Calculated properties

Ir Σ3(112) with substitutional P at one expanded GB site in a cell of 2 times the boundary area by PET-MAD (a learned potential) => segregation energy per defect -0.394 eV, excess volume 0.626 Å
In for Ge in the film (site 17, with 5 Ti, 1 Ge and 3 Si as neighbours) at a contact of amorphous Ti0.50(Si,Ge)0.50 on Si0.5Ge0.5, wide sample 3 by r2SCAN (VASP, unrelaxed) => segregation energy from the bulk 0.243 eV, shift of the electron barrier -0.0032 eV
(320) Σ13 coincidence-site-lattice boundary of molybdenum with an interstitial boron atom in hole 1 by r2SCAN (VASP, on a learned potential's structure, coarse mesh) => segregation energy per defect -3.28 eV, boundary energy 0.434 J/m²
selenium jump along the Si⁰-Si¹⁺-O linkage with its O replaced by PH in model E of the Si(111)-SiO2 interface (entry 21, Si-Si = 2.38 Å, Si-O-Si = 127°) by r2SCAN (VASP, relaxed) => energy change in the hop 0.442 eV, migration barrier 2.11 eV
Mo Σ11(332) with S_Mo at the tight GB site by PET-MAD (a learned potential) => segregation energy per defect -1.82 eV, boundary energy 0.534 J/m², excess volume 0.640 Å
Σ7(123) copper bicrystal interface with oxygen incorporated interstitially at site 1 by PET-MAD (a learned potential) => segregation energy per defect -0.86 eV, excess volume 0.528 Å
Se substituting for Si in atomic plane 4 of the interface between amorphous Ti0.33(Si,Ge)0.67 and Si0.5Ge0.5 (site 1, coordinated by 1 Ge and 3 Si, sample 2) by r2SCAN (VASP, unrelaxed) => segregation energy from the bulk -0.449 eV, shift of the electron barrier -1.01 eV
adsorbed oxygen on a single-layer Pt skin on Au(111) (slab strained by +2%) by the mean of r2SCAN and BEEF-vdW => O adsorption energy at 1/4 ML -1.73 eV, O adsorption energy from 1/4 to 1/2 ML -1.19 eV, O adsorption energy from 1/2 to 1 ML 0.0966 eV, upright O vibration at 1/4 ML 348 cm⁻¹, energy of swapping the top two layers under oxygen 0.40 eV/atom
O* on Ru_ML/Pt(111) after O2 exposure (24 L, T = 350 K) by kinetic Monte Carlo on BEEF-vdW (VASP) => oxygen coverage 0.70 ML
H migration along the O-Si⁴⁺-O path in amorphous SiO2 (model C, around site 60, Si-O-Si angles 131° and 129°) by PET-MAD (a learned potential) => energy change in the hop -0.274 eV, migration barrier 1.65 eV
Σ = 7 (0001) twist boundary in ruthenium containing a monovacancy at its most confined site by PET-MAD (a learned potential) => segregation energy per defect -0.718 eV, boundary energy 1.64 J/m², excess volume 0.326 Å
Ru (10-14) grain boundary with substitutional S at both the loose and tight sites by r2SCAN (CP2K, on a learned potential's structure) => specific resistance 0.7831 fΩ m²